First-principles data

Formula	Space group	System	Method	Remark	Result
initially bare Si(100), with buckled dimers (p(2×2)), then modified (added HBr: 1.7 per nm²)	-	recoil ejection of Br from the surface, kick along the outward normal to the Br atom, which has 1 Br-Si bond to the surface and is outermost, 1.18 nm² cell at 0 K	r2SCAN molecular dynamics	this method missed its lab check on differences between elements' cohesive energies; from the kinematics of one elastic head-on hit from behind, so not a sputtering threshold	minimum He ion energy needed to transfer the threshold recoil energy 26.4 eV; minimum Ne ion energy needed to transfer the threshold recoil energy 7.44 eV; minimum Ar ion energy needed to transfer the threshold recoil energy 5.39 eV; minimum Kr ion energy needed to transfer the threshold recoil energy 4.79 eV; minimum Xe ion energy needed to transfer the threshold recoil energy 5.09 eV; electron beam energy at the knock-on threshold 152 keV
eighth transition state in the aqueous cleavage of the Si-N bond of Si(NH2)2(OH)-NHSiH3 (a cluster model of silicon nitride) by water (helped by H3PO4)	-	3 further explicit waters, etchant at 1 mol/L, associative path; at this point: Si-N breaks	B3LYP-D4/C-PCM	-	Si–N_LG distance (LG: leaving group) 2.475 Å; absolute value of the imaginary frequency 164 cm^-1
amorphous InGaZnO_x (In/Ga/Zn molar ratio 1/3/2)	-	O atom (bonded to 2 Ga and 2 Zn; 3.79 Å from the defect) at an O vacancy holding two H (charge +2; as one H on metal and a hydroxyl; the missing O was bonded to 2 In, 1 Ga and 1 Zn; nearest metals Ga at 1.7 Å, In at 2.2 Å, Zn at 2.6 Å, In at 2.7 Å and Ga at 3.7 Å)	r²SCAN	not checked against measurements; a learned potential made the glass; without the cell's charged background, about 0.2 eV higher per unit of positive charge; with the core hole its sign may differ	O 1s XPS binding energy shift (initial-state approximation) referenced to the mean of all O sites in the defect-free film 0.32 eV; initial-state oxygen 1s core-electron binding energy minus that of the same atom without the defect 0.19 eV
amorphous Si3N4 with 4.3 NH2 and 4.3 NH per nm²	-	reaction C5H9O2* + H2O → tBuCOOH + OH* at a full inhibitor layer of pivalic acid (bound by tBuCOOH + NH2* → C5H9O2* + NH3; 3.4 per nm²), 1.16 nm² cell, gas at 10 Pa	transition-state theory on HSE06-D3(BJ)//r2SCAN+rVV10	r2SCAN+rVV10 missed its lab check on layers' densities and losses; a higher saddle may lie on the way; its edge-sharing tetrahedra may be unusually reactive; one patch of a glass that a learned potential made; the loss may only thin the layer; the slab has a lower form	log10(net TOF / s⁻¹) at 150 °C, without competing reactions -9.5; log10(net TOF / s⁻¹) at 250 °C, without competing reactions -7.7; log10(net TOF / s⁻¹) at 350 °C, without competing reactions -6.6; log10(net TOF / s⁻¹) at 450 °C, without competing reactions -5.7
a-InGaZnO4 model prepared by cooling at 270 K/ps	-	In atom (bonded to 5 O; to 4 O without the defect; 2.79 Å from the defect) at interstitial H (charge -1; as a hydroxyl; nearest metals Ga at 2.5 Å, Zn at 2.6 Å, Ga at 2.6 Å, In at 2.8 Å and Ga at 3.0 Å)	LAK on r2SCAN geometries	such values missed their lab check, which had only other elements; a learned potential made the glass; metals trap two of the electrons, and in HSE06 such forms are almost never as stable as charge +1; includes a lasting rearrangement of the glass	¹¹⁵In quadrupole coupling C_Q (eQV_zz/h) 304 MHz
non-crystalline Ta2O5 with 4.7 surface OH groups per square nanometer	-	reaction O-H* + Mo(NMe2)4 → O-Mo(NMe2)3* + HNMe2 (with further changes of bonds; Mo(NMe2)4 = tetrakis(dimethylamido)molybdenum), 1.27 nm² cell	r2SCAN+rVV10	one patch of a glass that a learned potential made; the slab has a lower form	Bader atomic charge of the O atom taking part in the reaction, at the transition state -1.25 e; Bader atomic charge of the H atom taking part in the reaction, at the transition state 0.60 e; Bader atomic charge of the Mo atom taking part in the reaction, at the transition state 2.16 e; Bader atomic charge of the N atom taking part in the reaction, at the transition state -1.18 e
one Sn atom on free-standing monolayer 1H-WS2 with a vacancy of one W and three of its S neighbours (cut from the upper face)	-	-	rev-vdW-DF2 on r2SCAN+rVV10 geometries	not checked against measurements; leaving the opening costs more	energy barrier for penetration through the sheet from above, measured from the landing site 0.81 eV; through-layer migration barrier for an atom landing on the lower face, relative to its landing site 0.99 eV
monoclinic HfO2(-111) with hydroxyl coverages of 2.3 OH/nm² (terminal) and 2.3 OH/nm² (bridging)	-	reaction O-Hf(NEtMe)3* → O-Hf(NEtMe)(NMeCHMe)* + HNEtMe (hydrogen transfer between ligands; following O-H* + Hf(NEtMe)4 → O-Hf(NEtMe)3* + HNEtMe; the grafted Hf is bonded to two O of the surface), 1.31 nm² cell	transition-state theory on ωB97M-V//r2SCAN+rVV10	not checked against measurements; the products lie above the transition state	log10 of the rate constant in s⁻¹ from the start of the path at 100 °C -9.4; log10 of the rate constant in s⁻¹ from the start of the path at 200 °C -4.6; log10 of the rate constant in s⁻¹ from the start of the path at 300 °C -1.5; log10 of the rate constant in s⁻¹ from the start of the path at 400 °C 0.7
reaction Ni(iPr-dad)* → Ni* + iPr-dad* on Ni-terminated δ-Ni2Si(100) (axes b < a < c)	-	iPr-dad: 1,4-diisopropyl-1,4-diazabutadiene	harmonic transition-state theory on rev-vdW-DF2	this method missed its lab check on barriers; an earlier saddle may be higher	log10 kf(200 °C) in s⁻¹ 7.6; log10 kf(300 °C) in s⁻¹ 8.6; log10 kf(400 °C) in s⁻¹ 9.3; log10 kb (s⁻¹ per site, unit coverages) at 300 °C 9.8
addition of neutral C3H4O4 to [VO(OH)3] yielding [VO(C3H2O4)(OH)(H2O)2] in aqueous medium	-	ligand, in any protonation state: malonate	PBE0-D3(BJ)/SMD//B3LYP-D4 with no outer waters	not checked against measurements, and ωB97M-V/SMD's mean absolute error on binding constants is 8.1 log units	decadic logarithm of Keq at 25 °C -5.4
C-type Y2O3	-	Ag interstitial defect (Ag_i), with the pure elements as reservoirs	HSE	a lower state may be missing; not checked against measurements	defect formation energy at mid-gap 3.55 eV; thermodynamically stable charge state at EF = E_VBM + Eg/2 1 e; formation energy in the +3 charge state with the Fermi level at the valence band maximum -0.50 eV; formation energy in the +2 charge state with the Fermi level at the valence band maximum -0.14 eV; formation energy in the +1 charge state with the Fermi level at the valence band maximum 0.72 eV
m-ZrO2	-	As-on-Zr substitution (As_Zr), charge -1, atom: O with 3 Zr at 2.09 to 2.15 Å and 1 As at 2.64 Å, 2.6 Å from the defect	r²SCAN	-	O Bader charge q (ground state) -1.30 e; change in O Bader charge relative to the perfect crystal 0.06 e
the gas-phase dissociation ScCl3(C2H4) → ScCl2(C2H4) + Cl	-	-	B2GP-PLYP-D3(BJ)//ωB97X-D3(BJ)	not checked against measurements	BDE at 0 K 4.62 eV
non-crystalline SiO2 with 4.1 surface OH groups per square nanometer	-	RuO4 adsorbed on a full inhibitor layer of methanesulfonic acid (bound by MeSO3H + OH* → CH3SO3* + H2O; 3.4 per nm²), 1.45 nm² cell	optB88-vdW//r2SCAN+rVV10	not checked against measurements; one patch of a glass that a learned potential made; the slab has a lower form	molecular ΔE_ads (negative for binding) -0.59 eV
pristine anatase TiO2(001)	-	etch step *TiF + HF(g) → *TiF-F + H (on 1 OH) (HF splitting its H-F bond; once the site has reacted with 1 HF), 1.28 nm² cell	HSE06-D3(BJ)//r2SCAN+rVV10	not checked against measurements	E_ads before reaction (negative = bound) -0.64 eV; reaction energy referenced to the separated reactants -0.70 eV
gaseous MoO2F2⁺	-	doublet, cation of: difluorodioxomolybdenum	ωB97X-D3(BJ)	-	maximum Hirshfeld atomic spin population for O 0.86; Hirshfeld spin population on each F atom -0.01
the aqueous equilibrium [WO(OH)2(H2O)3]⁺ ⇌ [WO(OH)3(H2O)2] + H⁺	-	-	r2SCAN-D4/SMD//B3LYP-D4 with no outer waters and a literature proton hydration energy	the same calculation in ωB97M-V/SMD missed its lab check; the method's mean absolute error on like measurements is 4.0 log units	acid dissociation exponent at 25 °C -0.8
BHF2 on Mo(111)	-	-	optB88-vdW//rev-vdW-DF2	the same calculation in rev-vdW-DF2 missed its lab check on binding energies	adsorption free energy in the harmonic approximation at 200 °C and 10 Pa 0.02 eV; adsorption free energy in the harmonic approximation at 300 °C and 10 Pa 0.27 eV; adsorption free energy in the harmonic approximation at 400 °C and 10 Pa 0.52 eV
N_i in an a-SiO2 stack between TiN(001) electrodes with 1.7 O/nm² in excess	-	2.0 Å from the electrode's outer plane at interface 1, 8.6×10¹³ per cm²	HSE	one site in one model; another form of the defect shifts it differently; only its sign was checked against measurements	change in n-type Schottky barrier height, ΔSBH_n (positive with rising EWF) 0.26 eV
a-SiOC (9 at.% C, H-free, Si42C10O64 supercell)	-	one Ar atom, at one cell's lowest site, centred 3.38 Å from the nearest atom of the undisturbed glass, closest contact Ar to O 3.39 Å	PBE0-D3(BJ) on r2SCAN+rVV10 geometries	not checked against measurements; the glass is a bond-switching model	energy of solution from the gas phase (negative if energetically favourable) -0.26 eV
an isolated pair of neutral S and Re atoms	-	lowest electronic state found, head-on collision, by centre-of-mass energy	scalar-relativistic ωB97M-V	not checked against measurements; lacks spin-orbit coupling, which matters here	minimum approach distance at an energy of 1 eV 1.669 Å; minimum approach distance at an energy of 3 eV 1.613 Å; minimum approach distance at an energy of 10 eV 1.481 Å; minimum approach distance at an energy of 30 eV 1.298 Å; minimum approach distance at an energy of 100 eV 1.049 Å
layered hexagonal phase of AlN with an indium cation fraction of 8.33%, constrained to stay flat	-	clamped to the wurtzite phase's (0001) plane at 0% biaxial strain, one quasi-random Al44In4N48 cell	HSE06 on r2SCAN+rVV10 geometries	not checked against measurements	valence-band maximum (VBM) position vs. that of the WZ film, with energies lined up at the anions 1.27 eV; E_CBM − E_CBM(wurtzite film), aligned at the anions 0.72 eV
BN	F-43m	C on N's site next to O on N's site, charge 0, atom: C with 4 B at 1.52 to 1.57 Å, part of the defect	HSE06 ΔSCF on r2SCAN geometries	such values missed their lab check	C 1s BE shift referenced to the carbon-on-nitrogen defect with charge -1 0.89 eV
Cu(C2H3N)(H2O)5²⁺ (aq)	-	octahedral, doublet, ligand bound by 1 N; ligand, in any protonation state: acetonitrile	B3LYP-D4/C-PCM with no outer waters	-	Cu–N(ligand) bond length 1.975 Å; shortest Cu–O(water) distance 2.019 Å; longest Cu–OH2 bond length 2.329 Å
O2 adsorbed on Rh(111) precovered with 6.0 O per nm²	-	1.01 nm² cell	r2SCAN+rVV10//rev-vdW-DF2	the same calculation in rev-vdW-DF2 missed its lab check on clean surfaces; the slab's lower magnetic state isn't used	energy of adsorption (negative = exothermic) -1.39 eV
gaseous W(CO)4⁺	-	doublet, cation of: tetracarbonyltungsten	ωB97X-D3(BJ)	-	Hirshfeld charge q(W) 0.53 e; lowest Hirshfeld charge on any carbonyl ligand 0.09 e; max. signed Hirshfeld charge on one CO ligand 0.14 e; unpaired spin population on tungsten from Hirshfeld analysis 0.70; min. Hirshfeld spin pop., single carbonyl ligand 0.04; highest Hirshfeld spin population on one carbonyl ligand 0.11
SiIOC(CH3)(CHC(CH3)(O))* → acac* + SiI* on Co/Si-terminated CoSi(100)	-	acac: acetylacetonate	RPBE//rev-vdW-DF2	not checked against measurements; close to its periodic image, so may depend on the cell's size	reaction energy at infinite separation of the adsorbed species 0.02 eV
one H2O molecule on free-standing monolayer 1H-WSe2 with two Se vacancies, one in each face and as close as they can be	-	-	r2SCAN+rVV10	r2SCAN+rVV10 missed its lab check on the few such cases measured; the molecule can also react with the sheet	E(physisorbed system) − E(clean surface) − E(free adsorbate) -0.272 eV
bare Cu(111)	-	reaction HfCp2Cl2 → Hf(C5H5)2Cl* + Cl* (HfCp2Cl2 = dichlorobis(cyclopentadienyl)hafnium) at a full inhibitor layer of butanethiol (bound by BuSH → C4H9S* + ½ H2; 6.1 per nm²), less one molecule per cell,, 1.48 nm² cell, gas at 10 Pa	transition-state theory on optB88-vdW//r2SCAN+rVV10	not checked against measurements; a product has no bond to the surface, and might desorb; a surface atom is drawn up, over an unknown barrier; an unconfirmed saddle; its electronic state is in doubt; the inhibitors move aside, over an unknown barrier; the product can fall back, so it assumes a further step that takes 1 s; with estimated vibrations	log10(net TOF / s⁻¹) at 150 °C, without competing reactions -22.6; log10(net TOF / s⁻¹) at 250 °C, without competing reactions -20.9; log10(net TOF / s⁻¹) at 350 °C, without competing reactions -19.6
polar orthorhombic Hf0.5Zr0.5O2 (No. 29) with 3.12% of the anions replaced by N and 1.56% of the O sites vacant to balance charge	-	stress-free, one quasi-random Hf16Zr16O61N2 cell, lowest unconstrained path found for polarization reversal in 32 formula units	HSE06 on r2SCAN+rVV10 geometries	not checked against measurements	transition-state energy for polarization switching, relative to the initial polar state 44.2 meV per formula unit
bridged organosilica glass (SiCOH) with 25% CH2 and 75% O bridges (simulated as Si32C16O48H32)	-	reaction Si-C + NH3 → Si-NH2 + H-C of one molecule with one Si-C bond, at the bond with the lowest transition state found	PBE0-D3(BJ) on r2SCAN+rVV10 geometries	barely checked against measurements; the glass is a bond-switching model; probably about 0.2 eV too low, to judge by coupled cluster on molecules	activation energy relative to the molecule's lowest-energy state next to the bond 0.74 eV
CuAu-ordered Ga0.5Al0.5As	-	Pt-on-Al substitution (Pt_Al), an ordered alloy, in the growth that favours it most, with chemical potentials relative to the elements of -1.24 eV for Pt and -0.98 eV for Al	r2SCAN with HSE06 band edges	not checked against measurements	formation energy in the +2 charge state with the Fermi level at the valence band maximum 2.19 eV; formation energy in the +1 charge state with the Fermi level at the valence band maximum 2.29 eV; formation energy in the 0 charge state with the Fermi level at the valence band maximum 2.74 eV; formation energy in the -1 charge state with the Fermi level at the valence band maximum 3.63 eV; formation energy in the -2 charge state with the Fermi level at the valence band maximum 5.19 eV; formation energy in the -3 charge state with the Fermi level at the valence band maximum 7.17 eV